DFT results

Task: estimate the r²SCAN result for zirconium niobium mercury carbide (ZrNbHgC) in P-3m1.
Answer: imaginary part of the dielectric constant due to interband transitions at 0.5 eV 39, imaginary part of the dielectric constant due to interband transitions at 0.75 eV 33, imaginary part of the dielectric constant due to interband transitions at 1 eV 29, imaginary part of the dielectric constant due to interband transitions at 1.25 eV 26, imaginary part of the dielectric constant due to interband transitions at 1.5 eV 22 and imaginary part of the dielectric constant due to interband transitions at 2 eV 19

Task: estimate the r²SCAN result for the Sc-Ag-Ga-Al compound Sc4AgGa2Al in R-3m.
Answer: imaginary part of the dielectric constant due to interband transitions at 3 eV 14 and imaginary part of the dielectric constant due to interband transitions at 5 eV 7.6

Task: estimate the r²SCAN result for NdNiGe2 in Cmcm.
Answer: imaginary part of the dielectric constant due to interband transitions at 0.5 eV 45, imaginary part of the dielectric constant due to interband transitions at 0.75 eV 26, imaginary part of the dielectric constant due to interband transitions at 1 eV 20, imaginary part of the dielectric constant due to interband transitions at 1.25 eV 20, imaginary part of the dielectric constant due to interband transitions at 1.5 eV 19 and imaginary part of the dielectric constant due to interband transitions at 2 eV 16

Q: What does r²SCAN give for Sr3Pd2Cu4 in C2/m?
A: The imaginary part of the dielectric constant due to interband transitions at 3 eV is 8.6 and the imaginary part of the dielectric constant due to interband transitions at 5 eV is 3.7.

Task: estimate the r²SCAN result for Sc4RuPt2 in R-3m.
Answer: imaginary part of the dielectric constant due to interband transitions at 3 eV 9.1 and imaginary part of the dielectric constant due to interband transitions at 5 eV 9.7

Q: What does r2SCAN+rVV10 give for La4Sb2AsN2 in C2/m?
A: The imaginary part of the dielectric constant due to interband transitions at 3 eV is 8.2 and the imaginary part of the dielectric constant due to interband transitions at 5 eV is 7.7.

Task: estimate the r²SCAN result for Ir2WAl in P4/mmm.
Answer: imaginary part of the dielectric constant due to interband transitions at 0.5 eV 14, imaginary part of the dielectric constant due to interband transitions at 0.75 eV 12, imaginary part of the dielectric constant due to interband transitions at 1 eV 12, imaginary part of the dielectric constant due to interband transitions at 1.25 eV 18, imaginary part of the dielectric constant due to interband transitions at 1.5 eV 20 and imaginary part of the dielectric constant due to interband transitions at 2 eV 23

Q: What does r²SCAN give for the Nb-Mo-Ru compound Nb6MoRu in Pm-3?
A: The imaginary part of the dielectric constant due to interband transitions at 0.5 eV is 135, the imaginary part of the dielectric constant due to interband transitions at 0.75 eV is 92, the imaginary part of the dielectric constant due to interband transitions at 1 eV is 62, the imaginary part of the dielectric constant due to interband transitions at 1.25 eV is 48, the imaginary part of the dielectric constant due to interband transitions at 1.5 eV is 43 and the imaginary part of the dielectric constant due to interband transitions at 2 eV is 41.

Task: estimate the r²SCAN result for the La-Pt-Au compound LaPtAu in Pmma.
Answer: imaginary part of the dielectric constant due to interband transitions at 3 eV 15 and imaginary part of the dielectric constant due to interband transitions at 5 eV 8.9

Q: What does r²SCAN give for the Pt-Ag-Au compound PtAg6Au in P4/mmm?
A: The imaginary part of the dielectric constant due to interband transitions at 3 eV is 6.2 and the imaginary part of the dielectric constant due to interband transitions at 5 eV is 4.3.

Task: estimate the r2SCAN+rVV10 result for La6SiP2Se3 in C2/m.
Answer: imaginary part of the dielectric constant due to interband transitions at 0.5 eV 1.7, imaginary part of the dielectric constant due to interband transitions at 0.75 eV 1.3, imaginary part of the dielectric constant due to interband transitions at 1 eV 2.1, imaginary part of the dielectric constant due to interband transitions at 1.25 eV 4.4, imaginary part of the dielectric constant due to interband transitions at 1.5 eV 4.9 and imaginary part of the dielectric constant due to interband transitions at 2 eV 3.6

Q: What does r²SCAN give for the Ba-Pd-In compound Ba2Pd5In4 in Fmmm?
A: The imaginary part of the dielectric constant due to interband transitions at 0.5 eV is 77, the imaginary part of the dielectric constant due to interband transitions at 0.75 eV is 67, the imaginary part of the dielectric constant due to interband transitions at 1 eV is 37, the imaginary part of the dielectric constant due to interband transitions at 1.25 eV is 22, the imaginary part of the dielectric constant due to interband transitions at 1.5 eV is 15 and the imaginary part of the dielectric constant due to interband transitions at 2 eV is 10.

Q: What does r²SCAN give for RuAl4 in Cm?
A: The imaginary part of the dielectric constant due to interband transitions at 3 eV is 22 and the imaginary part of the dielectric constant due to interband transitions at 5 eV is 14.

Task: estimate the r²SCAN result for the Mg-Rh-In compound Mg3RhIn3 in P63/mmc.
Answer: imaginary part of the dielectric constant due to interband transitions at 3 eV 12 and imaginary part of the dielectric constant due to interband transitions at 5 eV 4.8

Q: What does r²SCAN give for Y4InSi3 in Pmm2?
A: The imaginary part of the dielectric constant due to interband transitions at 3 eV is 13 and the imaginary part of the dielectric constant due to interband transitions at 5 eV is 9.0.

Task: estimate the r²SCAN result for the Y-Mg-Ni compound Y4Mg3Ni in P4/mmm.
Answer: imaginary part of the dielectric constant due to interband transitions at 3 eV 10 and imaginary part of the dielectric constant due to interband transitions at 5 eV 5.5

Task: estimate the r²SCAN result for the Ta-W-Mo compound TaW2Mo3 in P4/mmm.
Answer: imaginary part of the dielectric constant due to interband transitions at 3 eV 23 and imaginary part of the dielectric constant due to interband transitions at 5 eV 22

Task: estimate the r²SCAN result for CoTe in P63/mmc.
Answer: imaginary part of the dielectric constant due to interband transitions at 0.5 eV 27, imaginary part of the dielectric constant due to interband transitions at 0.75 eV 70, imaginary part of the dielectric constant due to interband transitions at 1 eV 34, imaginary part of the dielectric constant due to interband transitions at 1.25 eV 17, imaginary part of the dielectric constant due to interband transitions at 1.5 eV 22 and imaginary part of the dielectric constant due to interband transitions at 2 eV 17

Q: What does r²SCAN give for Ti3PtO in Cmcm?
A: The imaginary part of the dielectric constant due to interband transitions at 3 eV is 13 and the imaginary part of the dielectric constant due to interband transitions at 5 eV is 8.9.

Task: estimate the r²SCAN result for the Hf-Nb-Re compound HfNb2Re3 in P4/mmm.
Answer: imaginary part of the dielectric constant due to interband transitions at 3 eV 22 and imaginary part of the dielectric constant due to interband transitions at 5 eV 18

Q: What does r²SCAN give for CaNiSb in Pnma?
A: The imaginary part of the dielectric constant due to interband transitions at 0.5 eV is 35, the imaginary part of the dielectric constant due to interband transitions at 0.75 eV is 17, the imaginary part of the dielectric constant due to interband transitions at 1 eV is 9.5, the imaginary part of the dielectric constant due to interband transitions at 1.25 eV is 6.3, the imaginary part of the dielectric constant due to interband transitions at 1.5 eV is 6.6 and the imaginary part of the dielectric constant due to interband transitions at 2 eV is 9.0.

Q: What does r²SCAN give for the Cu-Ga compound Cu11Ga in Cmmm?
A: The imaginary part of the dielectric constant due to interband transitions at 0.5 eV is 73, the imaginary part of the dielectric constant due to interband transitions at 0.75 eV is 24, the imaginary part of the dielectric constant due to interband transitions at 1 eV is 9.3, the imaginary part of the dielectric constant due to interband transitions at 1.25 eV is 4.7, the imaginary part of the dielectric constant due to interband transitions at 1.5 eV is 3.1 and the imaginary part of the dielectric constant due to interband transitions at 2 eV is 5.6.

Q: What does r²SCAN give for barium zinc germanide (Ba3Zn3Ge2) in Cmcm?
A: The imaginary part of the dielectric constant due to interband transitions at 3 eV is 9.3 and the imaginary part of the dielectric constant due to interband transitions at 5 eV is 5.7.

Q: What does r²SCAN give for ytterbium iron phosphide (YbFe4P12) in Im-3?
A: The imaginary part of the dielectric constant due to interband transitions at 0.5 eV is 21, the imaginary part of the dielectric constant due to interband transitions at 0.75 eV is 14, the imaginary part of the dielectric constant due to interband transitions at 1 eV is 7.9, the imaginary part of the dielectric constant due to interband transitions at 1.25 eV is 3.4, the imaginary part of the dielectric constant due to interband transitions at 1.5 eV is 2.7 and the imaginary part of the dielectric constant due to interband transitions at 2 eV is 8.0.

Q: What does r²SCAN give for Pd8GeBi2 in C2/m?
A: The imaginary part of the dielectric constant due to interband transitions at 0.5 eV is 90, the imaginary part of the dielectric constant due to interband transitions at 0.75 eV is 62, the imaginary part of the dielectric constant due to interband transitions at 1 eV is 45, the imaginary part of the dielectric constant due to interband transitions at 1.25 eV is 31, the imaginary part of the dielectric constant due to interband transitions at 1.5 eV is 26 and the imaginary part of the dielectric constant due to interband transitions at 2 eV is 18.

Task: estimate the r²SCAN result for the La-Pd-Pt-Zn compound LaPdPtZn in R3m.
Answer: imaginary part of the dielectric constant due to interband transitions at 3 eV 12 and imaginary part of the dielectric constant due to interband transitions at 5 eV 6.6

Task: estimate the r²SCAN result for La2AgAl6Si4 in R-3m.
Answer: imaginary part of the dielectric constant due to interband transitions at 0.5 eV 18, imaginary part of the dielectric constant due to interband transitions at 0.75 eV 25, imaginary part of the dielectric constant due to interband transitions at 1 eV 19, imaginary part of the dielectric constant due to interband transitions at 1.25 eV 14, imaginary part of the dielectric constant due to interband transitions at 1.5 eV 14 and imaginary part of the dielectric constant due to interband transitions at 2 eV 18

Task: estimate the r²SCAN result for the Rh-Cu-Al compound RhCu3Al4 in P4/mmm.
Answer: imaginary part of the dielectric constant due to interband transitions at 3 eV 15 and imaginary part of the dielectric constant due to interband transitions at 5 eV 6.9

Q: What does r²SCAN give for the Co-Ir-Ga compound Co2IrGa3 in P4/mmm?
A: The imaginary part of the dielectric constant due to interband transitions at 3 eV is 11 and the imaginary part of the dielectric constant due to interband transitions at 5 eV is 8.6.

Q: What does r²SCAN give for GdAu in Pm-3m?
A: The imaginary part of the dielectric constant due to interband transitions at 0.5 eV is 27, the imaginary part of the dielectric constant due to interband transitions at 0.75 eV is 41, the imaginary part of the dielectric constant due to interband transitions at 1 eV is 42, the imaginary part of the dielectric constant due to interband transitions at 1.25 eV is 23, the imaginary part of the dielectric constant due to interband transitions at 1.5 eV is 15 and the imaginary part of the dielectric constant due to interband transitions at 2 eV is 9.9.

Task: estimate the r²SCAN result for the Sc-Ag-Al compound Sc2AgAl8 in P4/mmm.
Answer: imaginary part of the dielectric constant due to interband transitions at 3 eV 21 and imaginary part of the dielectric constant due to interband transitions at 5 eV 7.8

Task: estimate the r²SCAN result for Ta3VC2As2 in P3m1.
Answer: imaginary part of the dielectric constant due to interband transitions at 3 eV 15 and imaginary part of the dielectric constant due to interband transitions at 5 eV 12